DFT results

ScAlN2 in R3m, +1% biaxial strain in the (0001) plane; PBEsol; lowest optical phonon at the zone centre (negative if imaginary): 167.3 cm⁻¹; mean lattice thermal conductivity at 300 K: 69.01 W/(m K); lattice thermal conductivity across the c axis at 300 K: 79.87 W/(m K); lattice thermal conductivity along the c axis at 300 K: 47.30 W/(m K); mean lattice thermal conductivity at 300 K with a single isotope of each element: 69.06 W/(m K)
tetragonal MnRb2S4Sn in I-42m; MACE-MPA-0 (machine-learned potential); elastic Debye temperature: 208.0 K
BaPbBO3Br in P3, +1.2% biaxial strain in the (0001) plane; r2SCAN; lattice constant a: 5.178 Å; lattice constant c: 7.065 Å; density: 4.892 g/cm³; mean distance to the nearest neighbour: 1.970 Å; shortest distance from Ba to its first shell of neighbours: 2.592 Å; longest distance from Ba to its first shell of neighbours: 2.592 Å
Pb3Sn3SeS5 in Cm, +1.5% biaxial strain in the (100) plane; LDA; volume: 25.4 Å³/atom
Pb3Sn3S4Se2 in P3m1, +2% uniaxial strain along [0001], other dimensions held; PET-OMat-S (machine-learned potential) (remark: without LO-TO splitting); top optical phonon: 219 cm-1
monoclinic CdMg4O6Zn in Pm; PBEsol; mean electron mass: 0.36 m_e
trigonal MgO6TeTi in P312; HSEsol; mean electron mass: 0.69 m_e
tetragonal Mg2Pd in I4/mmm; r2SCAN; energy of formation: -0.52 eV/atom
orthorhombic Ir2NbO8V in Immm; PBEsol; net moment: 0.07 μB/atom
Cs5RbAu4I2 in C2/m; PBEsol; volume: 47.8 Å³/atom
Ba2SrIn4O9 in R32; PBEsol; mean electron mass: 0.27 m_e
trigonal C3HfW2 in P-3m1; SevenNet-l3i5 (machine-learned potential); energy of formation: -0.27 eV/atom
monoclinic C4HfScTi2 in P2/m; MS2 (remark: doubtful: it includes the strain energy of another functional's geometry); energy of formation: -0.76 eV/atom
tetragonal CdPPt5 in P4/mmm; WC (remark: doubtful: it includes the strain energy of another functional's geometry); energy of formation: -0.36 eV/atom
AlGaSe2 in Cm; HSE06+D3(BJ) (remark: without LO-TO splitting); top optical phonon: 427 cm-1
orthorhombic AuGeLaZn2 in Fmm2; HSE06; density of states within about 0.4 eV of the Fermi level: 0.318 states/eV per atom